First-principles data

## tetragonal Nb$_3$Ru$_4$Al (P4/mmm, no. 123)
r²SCAN results
reflectivity at 450 nm: 59 %
reflectivity at 550 nm: 55 %
reflectivity at 633 nm: 54 %
reflectivity at 650 nm: 55 %

## tetragonal SrGa$_6$ (P4/mmm, no. 123)
r²SCAN results
reflectivity at 450 nm: 61 %
reflectivity at 550 nm: 64 %
reflectivity at 633 nm: 64 %
reflectivity at 650 nm: 64 %

## orthorhombic Rh$_3$In$_2$Ga (Cmmm, no. 65)
r²SCAN results
reflectivity at 450 nm: 47 %
reflectivity at 550 nm: 47 %
reflectivity at 633 nm: 50 %
reflectivity at 650 nm: 50 %

## orthorhombic Au$_6$ZnSn$_2$ (Cmmm, no. 65)
r²SCAN results
reflectivity at 450 nm: 73 %
reflectivity at 550 nm: 75 %
reflectivity at 633 nm: 77 %
reflectivity at 650 nm: 78 %